According to PET-OMat-S (machine-learned potential), Na2Te [Fm-3m, No. 225] has a VRH shear modulus G of 9.25 GPa, a Hill-averaged Young's modulus of 24.02 GPa, a single-crystal elastic constant C11 of 31.38 GPa, a single-crystal elastic constant C12 of 14.01 GPa, a single-crystal elastic constant C44 of 9.65 GPa and a Poisson's ratio (Voigt–Reuss–Hill average) of 0.298.

According to GGA-PBE, Nb2MoN3 [P-6m2, No. 187] (+1.5% uniaxial strain along [1-100]) has a DOS within ~0.4 eV of EF of 0.375 states/eV per atom.